Crystal	Space group	Functional	Remark	Energy of mixing from Cu3BiS4 and Li3BiS4 in the I-42m structure [meV/atom]
Li2CuBiS4	I-42m, No. 121	PET-MAD-S 1.6 (machine-learned potential)	doubtful: the cell and its end members may not have kept one structure	4.995